compound	symmetry	functional	L* value	a* coordinate in CIELAB color space	b* value	CIELAB chroma C*
NdGa$_2$Al$_2$	I4/mmm, #139	r²SCAN	81	1	1	1
YMg$_2$In	F$\bar{4}$3m, #216	r²SCAN	82	-2	-3	4
MgIn$_{15}$Bi$_4$	P4/mmm, #123	r2SCAN+rVV10	92	0.00	1	1
CaAu$_4$Ge$_2$	C2/m, #12	r²SCAN	82	-1	3	4
Co$_8$MnS$_8$	Fm$\bar{3}$m, #225	r²SCAN	79	1	0.00	1
LiNb2O5	Cmcm	r²SCAN	43	40	18	44
Y$_4$SnGeN$_2$	P$\bar{6}$m2, #187	r²SCAN	78	-1	0.00	1
Mg$_4$Pd$_2$PtAg	R$\bar{3}$m, #166	r²SCAN	84	7	6	9
SrMg6Sn6	Immm	r²SCAN	86	-2	-1	2
ScZr$_4$Pd$_5$	P4/mmm, #123	r²SCAN	79	8	32	33
Sc$_6$SiBi$_2$	P$\bar{6}$2m, #189	r²SCAN	70	5	-2	5
TiAu6Al2	Fmmm	r²SCAN	79	0.00	2	2